According to PBE, zinc-blende aluminum arsenide in F-43m (+1.5% uniaxial strain along [111]) has a hole mass (harmonic mean over directions) of 0.221 m_e, an energy relative to the unstrained cell of 1.979 meV/atom and a uniaxial stress, positive in tension of 1.811 GPa.
According to PBEsol, germanium dioxide in C2/c (remark: doubtful) has a hole mass (harmonic mean over directions) of 5.426 m_e.
According to PBE, ordered GaP0.875Sb0.125 in Cm has a hole mass (harmonic mean over directions) of 0.189 m_e.
At the r2SCAN level, niobium pentabromide in I4/m shows a hole mass (harmonic mean over directions) of 2.016 m_e.
At the RPBE level, ordered Al0.5Ga0.5As in P3m1 (on the lattice of AlGaP2) shows a hole mass (harmonic mean over directions) of 0.230 m_e.
According to PBE+D4, I4S2Sb4SeTe in Pm has a hole mass (harmonic mean over directions) of 1.730 m_e.
At the PBE level, Ca2O9SrTi3 in Amm2 (-1.5% uniaxial strain along [100]) shows a hole mass (harmonic mean over directions) of 1.229 m_e.
According to PBEsol, yttrium niobate in P-4m2 (at 16 GPa) has a hole mass (harmonic mean over directions) of 1.287 m_e.
According to PBE+D3(BJ), GeO6Si2 in C222 (remark: doubtful) has a hole mass (harmonic mean over directions) of 3.073 m_e.
At the PBEsol+D3(BJ)-ATM level, ordered InGa0.5Al0.5O3 in P-6m2 shows a hole mass (harmonic mean over directions) of 1.823 m_e, a shear modulus (Hill average) of 84.17 GPa, a Young's modulus (Hill average) of 221.2 GPa, an elastic constant C11 of 295.7 GPa and an elastic constant C12 of 160.4 GPa.
At the PBE level, Sr2HfZrO6 in Amm2 (remark: doubtful) shows a hole mass (harmonic mean over directions) of 1.344 m_e.
At the r2SCAN level, Sn2Ge2SeTe3 in Cm (+1.6% uniaxial strain along [001]) (remark: doubtful) shows a hole mass (harmonic mean over directions) of 0.274 m_e.
According to r2SCAN, ordered Mg0.5Zn0.5GeO3 in C2/c (on the lattice of MgZnSi2O6) (remark: doubtful) has a hole mass (harmonic mean over directions) of 3.358 m_e.
According to PBE, 2H-silicon carbide (-1.5% biaxial strain in the (0001) plane) has a hole mass (harmonic mean over directions) of 0.694 m_e, an energy relative to the unstrained cell of 9.020 meV/atom and a mean in-plane stress, positive in tension of -9.296 GPa. Experimentally, SiC (6H, P63mc) has a hole mass of 1 m_e (p-type, Hall measurements).
According to LDA, cinnabar (mercury sulfide) has a hole mass (harmonic mean over directions) of 0.847 m_e.
According to PBE+D3(BJ), cubic perovskite lanthanum aluminate (+1.5% uniaxial strain along [110]) has a hole mass (harmonic mean over directions) of 0.862 m_e, an energy relative to the unstrained cell of 2.635 meV/atom and a uniaxial stress, positive in tension of 5.110 GPa.